DFT results

With r2SCAN meta-GGA, we obtain for Cu on Ni sites at the coincidence-matched bcc Ta(110)/NiAl(110) interface (solute coverage 1 atom per 0.70 nm², 2:3 coincidence cell, 0° rotation, Ta strained 0.1% and 0.1%) (remark: not checked against measurements; an idealized interface, with no sites tried inside the Ta; the conductor would break within itself first) a free-surface segregation energy of a solute on the Ta fracture surface relative to substitution in bulk NiAl, negative if bound of 0.41 eV.